Calculated properties

RbPbCl3 (Cmcm) by the RPA on two polymorphs => random phase approximation correction to the energy above the starting structure 0.0 meV/atom, RPA relative energy (starting structure as zero) 0.0 meV/atom
ilmenite NaSbO$_{3}$ by the RPA on two polymorphs => random phase approximation correction to the energy above the starting structure 0.0 meV/atom, RPA relative energy (starting structure as zero) 0.0 meV/atom
andalusite (Al$_{2}$SiO$_{5}$) by the RPA on two polymorphs => random phase approximation correction to the energy above the starting structure 0.0 meV/atom, RPA relative energy (starting structure as zero) 0.0 meV/atom, reduction in the energy above the starting structure due to the RPA correction 0.0 meV/atom
AlPO4 (I-4) by the RPA on two polymorphs => random phase approximation correction to the energy above the starting structure 0.0 meV/atom, RPA relative energy (starting structure as zero) 0.0 meV/atom
Li2O (Fm-3m) by the RPA on two polymorphs => random phase approximation correction to the energy above the starting structure 0.0 meV/atom, RPA relative energy (starting structure as zero) 0.0 meV/atom
TbH3 (P-3c1) by the RPA on two polymorphs => random phase approximation correction to the energy above the starting structure 0.0 meV/atom, RPA relative energy (starting structure as zero) 0.0 meV/atom
Ca$_{3}$N$_{2}$ (C2/m, monoclinic) by the RPA on two polymorphs => random phase approximation correction to the energy above the starting structure 0.0 meV/atom, RPA relative energy (starting structure as zero) 0.0 meV/atom
LiFeP$_{2}$O$_{7}$ (P2$_{1}$, monoclinic) by the RPA on two polymorphs => random phase approximation correction to the energy above the starting structure 0.0 meV/atom, RPA relative energy (starting structure as zero) 0.0 meV/atom, reduction in the energy above the starting structure due to the RPA correction 0.0 meV/atom
LaMoN$_{3}$ (C2/c, monoclinic) by the RPA on two polymorphs => random phase approximation correction to the energy above the starting structure 0.0 meV/atom, RPA relative energy (starting structure as zero) 0.0 meV/atom, reduction in the energy above the starting structure due to the RPA correction 0.0 meV/atom
clinoenstatite (MgSiO3) (P21/c) by the RPA on two polymorphs => random phase approximation correction to the energy above the starting structure 0.0 meV/atom, RPA relative energy (starting structure as zero) 0.0 meV/atom, reduction in the energy above the starting structure due to the RPA correction 0.0 meV/atom